First-principles data

Li_C in 3C-SiC (space group #216) (charge +3, Li relaxed off the site, like an interstitial beside a vacancy, no free-carrier scattering, 1e20 defects/cm³) was studied in r2SCAN + T-matrix and Boltzmann transport (remark: this method missed its lab check on dopants that give free carriers; the defect's scattering is probably a little low; may not be converged in the phonon mesh), where its lattice thermal conductivity κ_L at 300 K including only the force-constant perturbation of the defect equals 216 W/mK.